Task: estimate the PBEsol result for CuAu-I-type IrMn.
Answer: total magnetic moment per atom 0.00 μB per atom

Q: What does vdW-DF3-opt1 give for TiMnRhPb [F-43m]?
A: The stiffness matrix element C44 is 79.53 GPa, the ν_VRH is 0.325, the longitudinal acoustic velocity (polycrystalline average) is 5.005 km/s, the isotropic aggregate VS is 2.548 km/s and the Debye temperature derived from elastic moduli is 342.9 K.

Task: estimate the rVV10 result for PtTe [R-3m] (+2.4% uniaxial strain along [1-100]).
Answer: near-Fermi-level density of states (DOS, window half-width ≈ 0.2 eV) 0.519 states/eV per atom, Fermi-surface average of vF 7.276 10⁵ m/s, strain energy 3.369 meV atom⁻¹ and uniaxial stress σ (positive in tension) 1.837 GPa

Q: What does revM06 give for Na6B2AsP3 [R3]?
A: The calculated Eg is 3.83 eV.

Task: estimate the PET-OMat-S (machine-learned potential) result for SnGeSi8 [Cm].
Answer: E_form 0.05 eV/atom

Q: What does PBEsol give for Y3Co2Zn [P4/mmm]?
A: The isotropic aggregate VS is 2.479 km/s and the Debye temperature derived from elastic moduli is 307.6 K.

Task: estimate the GW (G0W0 from PBE) result for ScAlN2 [P-4m2] (at 3 GPa).
Answer: calculated Eg 3.12 eV

Q: What does r²SCAN+D3(BJ) give for Ta6Te3S [Amm2]?
A: The maximum distance from S to its first-shell neighbors is 2.597 Å.

Q: What does r2SCAN give for Sr4Au4BiSb3 [P-43m]?
A: The lowest optical-branch frequency at the BZ center (negative for an imaginary mode) is 21.72 cm-1.

Task: estimate the LDA result for Ga2Al3P2Sb3 [R3m] (at 6 GPa).
Answer: cell volume per atom 22.8 Å³ per atom

Q: What does PBEsol+SOC give for FrRuF6 [R-3]?
A: The maximum spin magnetic moment on a single atom is 2.055 μB and the highest atom-resolved orbital moment mL in absolute value is 0.036 μB.

Q: What does HSE06 give for Co4Mn3Fe [Im-3m]?
A: The near-Fermi-level density of states (DOS, window half-width ≈ 0.4 eV) is 0.473 states/eV per atom, the spin polarisation near the Fermi level is -56.53 %, the G_Hill is 38.69 GPa, the VRH-averaged elastic modulus E is 102.0 GPa, the frequency of the highest optical mode at Γ in the computed cell is 273.4 cm-1 and the maximum spin magnetic moment on a single atom is 3.885 μB.

Q: What does PET-MAD-S 1.6 (machine-learned potential) give for WTiSiN [Pmm2]?
A: The B0 is 223 GPa.

Task: estimate the vdW-DF3-opt1 result for HfRuGa5 [P4/mmm].
Answer: calculated Eg 0.00 eV

Q: What does r2SCAN give for La2AsTe [R3m]?
A: The E_form is -1.84 eV/atom.

Q: What does HSE06 give for Be2SnGeP4 [I-4] (-1.5% biaxial strain in the (001) plane, other dimensions held)?
A: The calculated direct band gap is 1.791 eV, the strain energy is 5.481 meV atom⁻¹ and the mean in-plane stress σ∥ (positive = tensile) is -3.258 GPa.

Task: estimate the GAM result for CoSb2-type iridium pernitride.
Answer: cell volume per atom 9.4 Å³ per atom

Q: What does MS1 give for Cd3ZnSe4 [P-4m2]?
A: The me* is 0.09 m_e.

Q: What does G0W0+BSE give for AlBN2 [R3m]?
A: The refractive index n at 589 nm with electron-hole interaction is 2.231.

Q: What does HISS+SOC give for BaPdZn2 [R-3m]?
A: The near-Fermi-level density of states (DOS, window half-width ≈ 0.2 eV) is 0.506 states/eV per atom and the Fermi-surface average of vF is 5.945 10⁵ m/s.

Q: What does vdW-DF-cx give for BaVNiP2 [I-4m2] (+0.8% biaxial strain in the (110) plane)?
A: The total magnetic moment per atom is 0.17 μB per atom.

Q: What does r2SCAN give for BaCaAs2 [P-6m2]?
A: The calculated direct band gap is 0.739 eV.

Task: estimate the SevenNet-l3i5 (machine-learned potential) result for Y3HfO [Pm-3m].
Answer: B0 89 GPa

Task: estimate the BEEF-vdW result for GaAlN2 [P3m1] (+1.2% biaxial strain in the (10-10) plane).
Answer: strain energy 3.689 meV atom⁻¹ and mean in-plane stress σ∥ (positive = tensile) 4.443 GPa